DFT results

WNb₄ in No. 12 | r²SCAN+SOC | density of electronic states g(E) within roughly 0.2 eV on either side of the Fermi level 1.145 states/eV per atom
ordered W₀.₂₅Mo₀.₇₅ in No. 71 | HSE03 | density of electronic states g(E) within roughly 0.2 eV on either side of the Fermi level 0.457 states/eV per atom | average band velocity magnitude at EF 7.818 10⁵ m/s